Calculated properties

mBEEF run on Ta2VN3 (P-6m2) finished: density of states within about 0.4 eV of the Fermi level = 0.107 states/eV per atom
DFT-PBEsol run on cubic ScRhCu₄ (F4̄3m), Lu_Sc, 1 in 4 finished: density of states within about 0.4 eV of the Fermi level = 0.611 states/eV per atom
DFT-r2SCAN run on cubic TaNb₃B₄ (Pm3̄m) finished: density of states within about 0.4 eV of the Fermi level = 0.203 states/eV per atom, energy of mixing from TaB and NbB in the Fm-3m structure = -0.589 meV/atom
DFT-r2SCAN run on Ta2W3C5 (P-6m2), Nb substituting for Ta, 12.5% Nb finished: density of states within about 0.4 eV of the Fermi level = 0.402 states/eV per atom
DFT (LDA) run on Sc4SbTe3 (Cmmm), neutral Sc interstitial, 32-atom cell finished: density of states within about 0.4 eV of the Fermi level = 0.738 states/eV per atom
SOGGA run on orthorhombic CoPt₃ (Pmmm), Ni_Co, 1 in 8 finished: density of states within about 0.4 eV of the Fermi level = 1.301 states/eV per atom, spin polarisation near the Fermi level = -23.69 %, net spin moment of the cell = 21.61 μB, largest spin moment on one atom = 1.979 μB
BEEF-vdW run on monoclinic Mg₂RuCoSb₂ (C2/c) finished: density of states within about 0.4 eV of the Fermi level = 0.566 states/eV per atom, spin polarisation near the Fermi level = 1.74 %, largest spin moment on one atom = 0.571 μB
OFR2 run on ZrTiW2Si8 (C222) finished: density of states within about 0.4 eV of the Fermi level = 0.310 states/eV per atom